DFT results

compound  symmetry  case  experimental value  functional  remark  result
Sc2ZnSnO6  P-6m2  -  -  PBEsol  -  cell parameter a 3.490 Å; cell parameter along the c axis 11.42 Å; density ρ 5.101 g/cm^3; mean NN distance 2.014 Å
ordered W0.25Mo0.75  Cmmm  -4.5% [010] uniaxial strain  -  r2SCAN  doubtful  energy relative to the unstrained structure 31.46 meV per atom
EuHgO2  P6_322  -  -  PBE+U  -  net magnetization 1.75 μB/atom
Cd2Be3S4Te  R3m  -  -  PET-OMat-S (machine-learned potential)  -  volume 20.1 Å³ per atom
Ge7Sn5  R3  -  -  r2SCAN  -  electronic density of states near the Fermi level (within about 0.4 eV) 0.055 states/eV per atom
hcp gold  P6_3/mmc  -  -  WC  -  electronic density of states near the Fermi level (within about 0.2 eV) 0.308 states/eV per atom; Fermi velocity averaged over the Fermi surface 12.60 10⁵ m/s
NaLi5P2  P3m1  -  -  PBEsol  -  low-frequency dielectric constant 12.1
cesium silver antimony chloride double perovskite  Fm-3m  -  -  PBE  -  conduction-band effective mass 0.35 m0
ZrPtAs2Br2  Pm  -  -  rVV10  -  formation energy from the elements -0.74 eV/atom
MgZn3F8  Immm  -  -  HSE06  -  calculated Eg (direct) 6.664 eV
RuCuAl4  P4/mmm  (110)-plane biaxial strain: +1.5%  -  SCAN  -  electronic density of states near the Fermi level (within about 0.2 eV) 0.338 states/eV per atom
K2NaCl3  I4/mmm  (001)-plane biaxial strain: -3%  -  r2SCAN  -  calculated bandgap 5.73 eV
ordered PbS0.25Se0.25Te0.5  C2/m  +1.5% [100] uniaxial strain  -  PET-OMat-S (machine-learned potential)  -  energy relative to the unstrained structure 0.860 meV per atom; uniaxial stress σ (positive in tension) 0.548 GPa
ordered InGa0.5Al0.5O3  P-6m2  [0001], [11-20] shear strain component = +1.5%  -  PBE  -  calculated Eg (direct) 1.912 eV
SrCo3Ru4O12  Im-3  -  -  r2SCAN  -  max. atomic spin moment ms 1.530 μB
Zn4As2Se  P-6m2  -  -  r2SCAN  -  formation energy from the elements -0.28 eV/atom
MnCd  Pm-3m  -  -  RPBE  not the ground state  electronic density of states near the Fermi level (within about 0.2 eV) 0.713 states/eV per atom; Fermi velocity averaged over the Fermi surface 5.001 10⁵ m/s; spin polarization near EF -56.60 %; polycrystalline shear modulus in the Voigt-Reuss-Hill approximation 23.94 GPa; VRH Young's modulus 63.72 GPa; C11 70.07 GPa
PbGe3Si2N8  Pm  -2.4% [010] uniaxial strain  -  PBE  -  uniaxial stress σ (positive in tension) -8.533 GPa
ZrHf5C6  C2/m  -  -  PW91  -  electronic density of states near the Fermi level (within about 0.4 eV) 0.147 states/eV per atom
ordered Ge0.9375Si0.0625  P3m1  (0001)-plane biaxial strain: -1.2%  -  GFN1-xTB (tight binding)  -  energy relative to the unstrained structure 3.190 meV per atom; average of the two in-plane principal stresses (tension taken as positive) -1.764 GPa
ordered In0.5Ga0.5S0.25Se0.75  -  two-dimensional structure  -  HSE06@PBE  doubtful  ionisation energy 6.58 eV
wurtzite indium(III) nitride  -  (10-10)-plane biaxial strain: -2%  unstrained InN (P63mc): band gap 0.7 eV (300 K, direct)  MS2  -  calculated bandgap 0.00 eV
γ-ZrH  P42/mmc  at 6 GPa  -  LDA  without LO-TO splitting  highest optical phonon frequency at Γ 1453 cm-1
Ru2PtNiAl4  P4/mmm  -  -  MACE-MPA-0 (machine-learned potential)  -  volume 13.4 Å³ per atom